DFT results

crystal & symmetry & case & functional & remark & result \\
\hline
wurtzite cadmium sulfide & - & silver-on-cadmium substitution (AgCd) & r2SCAN+rVV10 with HSE06 band edges & a further charge may be stable; this method missed its lab check & highest stable charge 0.00 e; lowest stable charge -1 e \\
anatase (titanium dioxide) & - & gold interstitial (Au_i) & r2SCAN with HSE06 band edges & a further charge may be stable; a lower state may be missing & highest stable charge 3 e; lowest stable charge 1 e \\
zinc-blende aluminum arsenide & F-43m & oxygen-on-arsenic substitution (OAs) & DD-RSH-CAM & this method missed its lab check & highest stable charge 1 e; lowest stable charge -1 e \\
c-boron arsenide & - & phosphorus-on-boron substitution (PB) & DD-RSH-CAM & - & highest stable charge 2 e; lowest stable charge 0.00 e \\
ZrO2 & Pca21 & interstitial Pd & DD-RSH-CAM & a further charge may be stable; a lower state may be missing; this method missed its lab check & highest stable charge 4 e; lowest stable charge 0.00 e \\
YAl3N4 & Cm & germanium-on-yttrium substitution (GeY), atomically ordered alloy & r2SCAN with HSE06 band edges & this method missed its lab check & highest stable charge 1 e; lowest stable charge 0.00 e \\
zinc-blende ZnSe & F-43m & interstitial Cr & r2SCAN with HSE06 band edges & a lower state may be missing; a further charge may be stable & highest stable charge 2 e; lowest stable charge 0.00 e \\
zinc-blende boron phosphide & - & zirconium-on-boron substitution (ZrB) & HSE06 & this method missed its lab check & highest stable charge 1 e; lowest stable charge 0.00 e \\
zinc orthostannate & P4$_{1}$22, No. 91 & B replacing Zn, 4a site, CN = 6 (O), d$_{avg}$ = 2.13 Å & DD-RSH-CAM & a further charge may be stable; this method missed its lab check & highest stable charge 1 e; lowest stable charge 0.00 e \\
cubic aluminum phosphide & - & tin-on-phosphorus substitution (SnP) & DD-RSH-CAM & a charge may not be stable; this method missed its lab check & highest stable charge 2 e \\
magnesium aluminate spinel & - & copper-on-magnesium substitution (CuMg) & r2SCAN with HSE06 band edges & the carriers may be the host's own; a charge may not be stable; a further charge may be stable; this method missed its lab check & highest stable charge 2 e \\
rhombohedral YOF & R-3m & interstitial Ru & HSE06 & a lower state may be missing; a charge may not be stable; the carriers may be the host's own; this method missed its lab check & highest stable charge 5 e \\
ordered Hf0.5Zr0.5O2 & P-1 & silicon-on-oxygen substitution (SiO), ordered alloy, Wyckoff 2i, site environment 1 Hf + 2 Zr + 1 O, d_avg = 2.20 Å & r2SCAN with HSE06 band edges & a further charge may be stable & highest stable charge 6 e; lowest stable charge -2 e \\
alpha-quartz silica & P3221 & fluorine-on-oxygen substitution (FO) & HSE06 & this method missed its lab check & highest stable charge 1 e; lowest stable charge -1 e \\
ordered Ge0.25Si0.75 & P-4m2 & magnesium interstitial (Mg_i), atomically ordered alloy & r2SCAN with HSE06 band edges & a lower state may be missing; a further charge may be stable; this method missed its lab check & highest stable charge 2 e; lowest stable charge 0.00 e \\
tetragonal rutile tin dioxide & - & fluorine interstitial (F_i) & DD-RSH-CAM & a lower state may be missing; the guest may have taken a host atom's site; a further charge may be stable; this method missed its lab check & highest stable charge 1 e \\